one Re atom on free-standing monolayer 1H-MoSe2 with O in place of one Se of the upper face, where it lands from above; r²SCAN+rVV10; Bader effective charge of Re, positive for electron loss: 0.59 e; local magnetic moment on the Re atom from Hirshfeld partitioning: 0.71 μB; net magnetic moment (spin): 1 μB; shortest Re-O distance: 2.15 Å; shortest Re-Mo distance: 2.23 Å; shortest Re-Se distance: 2.34 Å
an extra Re atom in amorphous Ru50Ti50, relaxed from the largest voids, mean over sites; r²SCAN (remark: a learned potential made the glass); Bader charge of Re at the saddle point of the lowest-barrier hop: -0.76 e; V_B(Re) at the TS of the lowest-E_a hop: 19.9 Å³; local magnetic moment of Re at the transition state of the lowest-barrier jump: 0 μB; NN distance of Re (saddle point, lowest-barrier hop): 2.43 Å